{"compound": "antipolar orthorhombic (Pbca) Hf0.5Zr0.5O2 with Sr on 3.12% of the cation sites and compensating vacancies on 1.56% of the O sites", "system": "clamped to the polar phase's (001) plane at 0% biaxial strain, in its own lowest orientation, one quasi-random Zr16Hf15SrO63 cell", "method": "r2SCAN+rVV10", "remark": "not checked against measurements", "shortest lattice parameter of the pseudocubic cell [Å]": 5.046, "pseudocubic lattice parameter bpc, with apc ≤ bpc ≤ cpc [Å]": 5.083, "longest cell edge in the pseudocubic setting [Å]": 5.262}
{"compound": "Hf0.5Zr0.5O2 + 6.25 at.% Ba (cation basis), orthorhombic Pbca, antipolar, with 3.12% of O sites empty to balance the dopant charge", "system": "Hf15Zr15Ba2O62 SQS supercell, one configuration, matched to the polar phase's (001) plane at +2% biaxial strain, own lowest-energy orientation", "method": "LDA", "remark": "not checked against measurements", "shortest lattice parameter of the pseudocubic cell [Å]": 4.904, "pseudocubic lattice parameter bpc, with apc ≤ bpc ≤ cpc [Å]": 5.092, "longest cell edge in the pseudocubic setting [Å]": 5.345}
{"compound": "P21/c ZrO2 with 12.5% of the cations replaced by Al, charge-balanced by O vacancies at 3.12% site concentration", "system": "Zr28Al4O62 SQS supercell, one configuration, matched to the polar phase's (001) plane at 0% biaxial strain, own lowest-energy orientation", "method": "PBEsol", "remark": "not checked against measurements", "shortest lattice parameter of the pseudocubic cell [Å]": 5.019, "pseudocubic lattice parameter bpc, with apc ≤ bpc ≤ cpc [Å]": 5.225, "longest cell edge in the pseudocubic setting [Å]": 5.248}
{"compound": "tetragonal (P42/nmc) HfO2 with Nd on 6.25% of the cation sites and compensating vacancies on 1.56% of the O sites", "system": "clamped to the polar phase's (001) plane at 0% biaxial strain, in its own lowest orientation, one quasi-random Hf30Nd2O63 cell", "method": "r2SCAN+rVV10", "remark": "not checked against measurements; the tetragonal cell is distorted, and is tetragonal only on average", "shortest lattice parameter of the pseudocubic cell [Å]": 5.041, "pseudocubic lattice parameter bpc, with apc ≤ bpc ≤ cpc [Å]": 5.104, "longest cell edge in the pseudocubic setting [Å]": 5.258}
{"compound": "ZrO2 in the antipolar Pbca structure, dual-substituted on the cation sublattice with 3.12% Si and 3.12% Sn", "system": "zero external stress, random alloy modelled by one Zr30SiSnO64 SQS", "method": "r2SCAN", "remark": "not checked against measurements", "shortest lattice parameter of the pseudocubic cell [Å]": 5.034, "pseudocubic lattice parameter bpc, with apc ≤ bpc ≤ cpc [Å]": 5.096, "longest cell edge in the pseudocubic setting [Å]": 5.248}
{"compound": "P42/nmc Hf0.5Zr0.5O2 containing 3.12 cation% Sr, compensating O vacancies on 1.56% and further uncompensated O vacancies on 1.56% of the O sites", "system": "zero external stress, random alloy modelled by one Zr16Hf15SrO62 SQS", "method": "r2SCAN+rVV10", "remark": "not checked against measurements; the tetragonal cell is distorted, and is tetragonal only on average", "shortest lattice parameter of the pseudocubic cell [Å]": 5.093, "pseudocubic lattice parameter bpc, with apc ≤ bpc ≤ cpc [Å]": 5.097, "longest cell edge in the pseudocubic setting [Å]": 5.160}
{"compound": "o-ZrO2 (Pca2₁, polar) with 3.12% of O sites vacant and uncompensated", "system": "in-plane lattice fixed to that of the (001)-oriented polar phase under +2% biaxial strain, own lowest-energy orientation, Zr32O62 supercell", "method": "PBEsol", "remark": "not checked against measurements", "shortest lattice parameter of the pseudocubic cell [Å]": 4.979, "pseudocubic lattice parameter bpc, with apc ≤ bpc ≤ cpc [Å]": 5.153, "longest cell edge in the pseudocubic setting [Å]": 5.359}
{"compound": "o-Hf0.5Zr0.5O2 (Pca2₁, polar) with 1.56% of O sites vacant and uncompensated", "system": "Hf16Zr16O63 SQS supercell, one configuration, matched to the polar phase's (001) plane at +2% biaxial strain, own lowest-energy orientation", "method": "LDA", "remark": "not checked against measurements", "shortest lattice parameter of the pseudocubic cell [Å]": 4.925, "pseudocubic lattice parameter bpc, with apc ≤ bpc ≤ cpc [Å]": 5.097, "longest cell edge in the pseudocubic setting [Å]": 5.301}
{"compound": "tetragonal (P42/nmc) HfO2 with C on 3.12% of the anion sites and compensating vacancies on 3.12% of the O sites", "system": "stress-free, Hf32C2O60 cell", "method": "r2SCAN", "remark": "not checked against measurements; the tetragonal cell is distorted, and is tetragonal only on average", "shortest lattice parameter of the pseudocubic cell [Å]": 5.077, "pseudocubic lattice parameter bpc, with apc ≤ bpc ≤ cpc [Å]": 5.092, "longest cell edge in the pseudocubic setting [Å]": 5.160}
{"compound": "monoclinic (P21/c) Hf0.5Zr0.5O2 where Sc occupies 6.25% of the cation sites and Cl occupies 3.12% of the anion sites", "system": "zero external stress, random alloy modelled by one Hf15Zr15Sc2O62Cl2 SQS", "method": "HSE06", "remark": "not checked against measurements", "shortest lattice parameter of the pseudocubic cell [Å]": 5.151, "pseudocubic lattice parameter bpc, with apc ≤ bpc ≤ cpc [Å]": 5.236, "longest cell edge in the pseudocubic setting [Å]": 5.281}
{"compound": "polar Pca2₁ phase of Hf0.5Zr0.5O2 with 3.12 cat.% Ba and compensating vacancies on 1.56% of O sites", "system": "Zr16Hf15BaO63 SQS supercell, one configuration, matched to the polar phase's (001) plane at +1% biaxial strain, own lowest-energy orientation", "method": "LDA", "remark": "not checked against measurements", "shortest lattice parameter of the pseudocubic cell [Å]": 4.975, "pseudocubic lattice parameter bpc, with apc ≤ bpc ≤ cpc [Å]": 5.049, "longest cell edge in the pseudocubic setting [Å]": 5.269}
{"compound": "HfO2 + 6.25 at.% Gd (cation basis), orthorhombic Pbca, antipolar, with 1.56% of O sites empty to balance the dopant charge", "system": "Hf30Gd2O63 SQS supercell, one configuration, matched to the polar phase's (001) plane at +3% biaxial strain, own lowest-energy orientation", "method": "r2SCAN", "remark": "not checked against measurements", "shortest lattice parameter of the pseudocubic cell [Å]": 4.927, "pseudocubic lattice parameter bpc, with apc ≤ bpc ≤ cpc [Å]": 5.201, "longest cell edge in the pseudocubic setting [Å]": 5.425}
{"compound": "tetragonal (P42/nmc) phase of Hf0.5Zr0.5O2 doped with Tb on 6.25% of cation sites, with 1.56% of the O sites vacant for charge compensation", "system": "zero external stress, random alloy modelled by one Hf15Zr15Tb2O63 SQS", "method": "LDA", "remark": "not checked against measurements", "shortest lattice parameter of the pseudocubic cell [Å]": 5.034, "pseudocubic lattice parameter bpc, with apc ≤ bpc ≤ cpc [Å]": 5.049, "longest cell edge in the pseudocubic setting [Å]": 5.090}
{"compound": "HfO2 (Pbcn, SG 60) with lanthanum at 12.5% of cation sites, charge neutrality being kept by oxygen vacancies at 3.12% of oxygen sites", "system": "Hf28La4O62 SQS supercell, one configuration, matched to the polar phase's (001) plane at -2% biaxial strain, own lowest-energy orientation", "method": "PBEsol", "remark": "not checked against measurements", "shortest lattice parameter of the pseudocubic cell [Å]": 4.989, "pseudocubic lattice parameter bpc, with apc ≤ bpc ≤ cpc [Å]": 5.156, "longest cell edge in the pseudocubic setting [Å]": 5.531}